* SiH2Cl2* on Si-terminated CoSi2(111): optB88-vdW//rev-vdW-DF2 (remark: the same calculation in rev-vdW-DF2 missed its lab check on binding energies) adsorption free energy in the harmonic approximation at 200 °C and 10 Pa 0.72 eV, adsorption free energy in the harmonic approximation at 300 °C and 10 Pa 0.95 eV, adsorption free energy in the harmonic approximation at 400 °C and 10 Pa 1.17 eV
* gaseous Rh(CO)(PH3), name: carbonyl(phosphine)rhodium: ωB97M-V//ωB97X-D3(BJ) ΔE_relax (anion, neutral geometry → anion geometry) -0.33 eV
* gaseous WOBr4: PBE0-D3(BJ) distance from the W center to the coordinated Br atom 2.44 Å, distance from the W center to the coordinated O atom 1.661 Å, partial charge on the central W from intrinsic atomic orbitals 1.39 e, Bader partial charge on the central tungsten atom 2.41 e
* antipolar Pbca phase of Hf0.5Zr0.5O2 with 12.5% Si substitution on the cation sublattice, fully relaxed, single Hf14Zr14Si4O64 SQS: HSE06 on r2SCAN+rVV10 geometries (remark: not checked against measurements) calculated band gap (counting any defect levels) 5.2 eV
* diamond cubic Si (space group Fd-3m, No. 227), Ta in an interstitial position, charge +1, spin 1, about C3v symmetry, nucleus: Si with 4 Si at 2.33 to 2.36 Å, 4.82 Å from the atom with the most spin, mean of 3 alike: PBEsol on HSE06 geometries (remark: the ground state is unsure; sensitive to the k-mesh; the isotropic part lacks core polarization) ²⁹Si isotropic hyperfine coupling constant -9.15 MHz, axial component b of the ²⁹Si hyperfine tensor (A∥ = a + 2b) -1.32 MHz
* Nb–Cd pair (neutral atoms, isolated), lowest state identified, atoms colliding head-on, vs. initial relative kinetic energy: scalar-relativistic ωB97M-V (remark: not checked against measurements) r_min(E = 1000 eV) 0.694 Å, r_min(E = 3000 eV) 0.4911 Å
* gaseous RhCp(CO)(CNMe)⁺, doublet, cation of: carbonyl(cyclopentadienyl)(methyl isocyanide)rhodium: ωB97X-D3(BJ) distance from the Rh centre to the nearest ligand C atom 1.940 Å, longest centre–ligand distance r_max(Rh–C) 2.248 Å, C-Rh-C bond angle 95 degrees, narrowest C-Rh-Cp angle 130 degrees, ∠(C–Rh–Cp)_max 131 degrees
* a-SiO2 with a free-OH surface coverage of 1.4 groups/nm², etch step (*O)3Si(OH) + HF(g) + H2O(g) → (*O)3SiF + H2O(g) + H2O(g) (HF replacing OH, with H2O as the proton's relay), Si site with initial Si-O bond lengths of 1.62, 1.64, 1.64 and 1.66 Å, cleavage of the 1.62 Å bond, 1.45 nm² surface cell: RPBE//r2SCAN+rVV10 (remark: not checked against measurements; a lower adsorbed state, with the proton already passed, may exist; one patch of a glass that a learned potential made; one site of one small amorphous model; the surface is metastable, as it has a lower form) co-adsorption energy of the two reactant molecules (negative if bound) -0.06 eV
* gaseous Ni(CH3C(O)CHC(CH2)O)(acac), acac: acetylacetonate: ωB97M-V//ωB97X-D3(BJ) (remark: a ground state's spin is unsure) energy of the doublet relative to the quartet 5.4 kJ/mol
* otherwise H-covered Si(001)-2×1, reaction SiHCl3(g) → SiHCl2* + Cl* (dissociative adsorption; SiHCl2 goes to the Ge atom and Cl to the Si atom) at neighbouring atoms of two dimers in one row (bare Si and bare Ge), 2.36 nm² cell: transition-state theory on HSE06-D3(BJ)//r2SCAN+rVV10 (remark: r2SCAN+rVV10 missed its lab check on barriers) log10 of the rate constant in s⁻¹ from the adsorbed state at 800 °C 10.9, log10 of the rate constant in s⁻¹ from the adsorbed state at 1000 °C 11.1
* P21/c Hf0.5Zr0.5O2 co-doped with 12.5% Y and 6.25% Ge on the cation sublattice, charge-compensated by vacancies on 3.12% of O sites, fully relaxed, single Hf13Zr13Y4Ge2O62 SQS: HSE06 on r2SCAN+rVV10 geometries (remark: not checked against measurements) highest occupied level relative to that of the polar Pca2_1 phase, aligned at the anions 0.08 eV, ΔE_CBM vs polar Pca21 phase (anion alignment) -0.10 eV
* wurtzite GaN, H in an interstitial position adjacent to P substituting for N, charge 0, spin 1/2, about Cs symmetry, nucleus: Ga with 4 N at 1.91 to 1.96 Å, 4.21 Å from the atom with the most spin, mean of 2 alike: DD-PBE0 on HSE06 geometries (remark: this charge is never the stable one; the isotropic part lacks core polarization) Fermi contact term for ⁶⁹Ga 36.0 MHz, ⁶⁹Ga anisotropic hyperfine parameter b (A∥ = a + 2b) 2.31 MHz
* 4H-CSi, Si vacancy adjacent to a C-on-Si antisite defect, 4H polytype, charge -3, spin 1/2, on the hexagonal site of Si and the quasi-cubic site of Si, about Cs symmetry, nucleus: C with 1 C at 1.69 Å and 3 Si at 1.92 to 1.95 Å, 2.74 Å from the atom with the most spin: r2SCAN on HSE06 geometries (remark: in a test radical the isotropic part was over 25% off the all-electron value) ¹³C Fermi contact term a 25.7 MHz, dipolar ¹³C hyperfine coupling constant T (A∥ = a_iso + 2T) 4.59 MHz
* *CH2NH → *CH2 + *NH on the Si-terminated (112) facet of tetragonal-phase WSi2: harmonic transition-state theory on r2SCAN+rVV10//rev-vdW-DF2 (remark: the same calculation in rev-vdW-DF2 missed its lab check on barriers) log10(kf/s⁻¹) at 200 °C -1.5, log10(kf/s⁻¹) at 300 °C 1.1, log10(kf/s⁻¹) at 400 °C 3.0, log10 of the reaction probability per gas-surface collision at 300 °C 0.0
* intermediate of the gas-phase oxidative addition Ru(Me-amd)2(CO) + H2 → RuH2(Me-amd)2(CO), singlet, with both the old and the new bonds; Me-amd: N,N'-dimethylacetamidinate: ωB97X-D3(BJ) entropy relative to the separated reactants at 298 K and 1 bar -131.8 J/(mol K), net Hirshfeld charge on the first reactant moiety -0.03 e
* fourth transition state in the aqueous cleavage of the Si-N bond of Si(NH2)3-NHSiH3 (a cluster model of silicon nitride) by HF2⁻, 3 further explicit waters, etchant at 1 mol/L, associative path; at this point: Si-N breaks: B3LYP-D4/C-PCM length of the Si–N bond to the leaving group 2.796 Å, absolute value of the imaginary frequency 78 cm^-1